Computed values

Q: What does DFT-PBEsol give for the band of the O-H stretch of weakly hydrogen-bonded OH bonded to Si (one mode per cell) at the reacting site before the step O-SiH3* + H2O → O-SiH2(OH)* + H2 (earlier: SiH3(NiPr2) binds at O-H and loses NiPr2 as HNiPr2) on α-cristobalite SiO2(101) surface with 4.9 single silanol groups per nm² (in-plane cell area of 1.6 nm²) (remark: not checked against measurements)?
A: The IR intensity per cell with the field normal to the surface is 69 km/mol.